DFT results

[MACE-MPA-0 (machine-learned potential)] Cu2Ag2SnSb [P4mm, no. 99]: elastic constant C44 = 20.41 GPa, Poisson's ratio (Hill average) = 0.376, longitudinal speed of sound in a polycrystal = 3.434 km/s, transverse speed of sound in a polycrystal = 1.532 km/s, elastic Debye temperature = 193.9 K
[MACE-MPA-0 (machine-learned potential)] Ca8Pd3Au [P422, no. 89]: elastic constant C44 = 12.84 GPa, Poisson's ratio (Hill average) = 0.289, longitudinal speed of sound in a polycrystal = 3.679 km/s, transverse speed of sound in a polycrystal = 2.003 km/s, elastic Debye temperature = 217.5 K
[PET-OMat-S (machine-learned potential)] AuIn3As2Te2 [P-4m2]: elastic constant C44 = 26.80 GPa, Poisson's ratio (Hill average) = 0.312, longitudinal speed of sound in a polycrystal = 3.376 km/s, transverse speed of sound in a polycrystal = 1.764 km/s, elastic Debye temperature = 185.0 K
[GGA-PBEsol] CuGa2AsSe2 [I-4m2, no. 119]: elastic constant C44 = 43.97 GPa, Poisson's ratio (Hill average) = 0.294, longitudinal speed of sound in a polycrystal = 4.551 km/s, transverse speed of sound in a polycrystal = 2.458 km/s, elastic Debye temperature = 291.9 K
[MACE-MPA-0 (machine-learned potential)] AgLa2 [P4/mmm]: elastic constant C44 = 23.24 GPa, Poisson's ratio (Hill average) = 0.295, longitudinal speed of sound in a polycrystal = 2.984 km/s, transverse speed of sound in a polycrystal = 1.610 km/s, elastic Debye temperature = 170.7 K
[MACE-MPA-0 (machine-learned potential)] WPtCd [P4/nmm, no. 129]: elastic constant C44 = 9.53 GPa, Poisson's ratio (Hill average) = 0.401, longitudinal speed of sound in a polycrystal = 3.366 km/s, transverse speed of sound in a polycrystal = 1.371 km/s, elastic Debye temperature = 179.5 K
[HSE] CdPdNiIn [F-43m, no. 216]: elastic constant C44 = 63.68 GPa, Poisson's ratio (Hill average) = 0.387
[PET-OMAD-S (machine-learned potential)] Ga5P2As2Sb [R3m, no. 160]: elastic constant C44 = 31.72 GPa, Poisson's ratio (Hill average) = 0.267, Vickers hardness (empirical estimate) = 5.413 GPa, longitudinal speed of sound in a polycrystal = 4.755 km/s, transverse speed of sound in a polycrystal = 2.679 km/s, elastic Debye temperature = 313.5 K
[PET-OMAD-S (machine-learned potential)] CdPbPAs [R3m, no. 160]: elastic constant C44 = 9.43 GPa, Poisson's ratio (Hill average) = 0.347, longitudinal speed of sound in a polycrystal = 3.288 km/s, transverse speed of sound in a polycrystal = 1.591 km/s, elastic Debye temperature = 175.6 K
[SevenNet-l3i5 (machine-learned potential)] Hf2CSb [P63/mmc, no. 194] (remark: doubtful: it relaxed to a cell whose proportions differ from the given one's by over 8%): elastic constant C44 = 43.92 GPa, Poisson's ratio (Hill average) = 0.339, longitudinal speed of sound in a polycrystal = 4.181 km/s, transverse speed of sound in a polycrystal = 2.063 km/s, elastic Debye temperature = 265.1 K
[MACE-MPA-0 (machine-learned potential)] MgSc2C [R-3m, no. 166]: elastic constant C44 = 16.15 GPa, Poisson's ratio (Hill average) = 0.275, longitudinal speed of sound in a polycrystal = 5.600 km/s, transverse speed of sound in a polycrystal = 3.122 km/s, elastic Debye temperature = 388.5 K
[PET-MAD-S 1.6 (machine-learned potential)] Y4Au3Li [P4/mmm, no. 123]: elastic constant C44 = 26.05 GPa, Poisson's ratio (Hill average) = 0.313, longitudinal speed of sound in a polycrystal = 3.453 km/s, transverse speed of sound in a polycrystal = 1.802 km/s, elastic Debye temperature = 209.4 K
[PET-OMAD-S (machine-learned potential)] Ga3Al4P3As4 [R3m]: elastic constant C44 = 33.31 GPa, Poisson's ratio (Hill average) = 0.274, Vickers hardness (empirical estimate) = 5.815 GPa, longitudinal speed of sound in a polycrystal = 5.649 km/s, transverse speed of sound in a polycrystal = 3.151 km/s, elastic Debye temperature = 374.5 K
[PET-OMAD-S (machine-learned potential)] Zr2PdN [R3m, no. 160]: elastic constant C44 = 45.14 GPa, Poisson's ratio (Hill average) = 0.348, longitudinal speed of sound in a polycrystal = 5.306 km/s, transverse speed of sound in a polycrystal = 2.562 km/s, elastic Debye temperature = 345.9 K
[PET-MAD-S 1.6 (machine-learned potential)] KNa2LaI6 [R3, no. 146]: elastic constant C44 = 6.38 GPa, Poisson's ratio (Hill average) = 0.335, longitudinal speed of sound in a polycrystal = 2.244 km/s, transverse speed of sound in a polycrystal = 1.118 km/s, elastic Debye temperature = 106.6 K
[MACE-MPA-0 (machine-learned potential)] Pt5SiP [P4/mmm, no. 123]: elastic constant C44 = 38.38 GPa, Poisson's ratio (Hill average) = 0.403